{"compound": "RaLa₂MnS₅", "space_group": "I4/mcm", "method": "r²SCAN+rVV10", "magnitude of ms(Mn) with SOC [μB]": 3.99}
{"compound": "Am₂Sn₂O₇", "space_group": "Fd3̄m", "method": "r2SCAN", "magnitude of ms(Am) with SOC [μB]": 5.22, "total spin magnetization with SOC [μB per formula unit]": 11.70}